- a free-standing (101) film of 6 cation layers cut from anatase (I41/amd) TiO2, 2×1 cell, bare, doped with 2 Lu for Ti and 1 O vacancy per 39 Å² cell, dopants in the second cation layer: one-shot HSE06 on r²SCAN+rVV10 orbitals and geometries (remark: not checked against measurements) solution energy (taking up bixbyite Lu2O3 and giving off rutile TiO2) 1.082 eV per Lu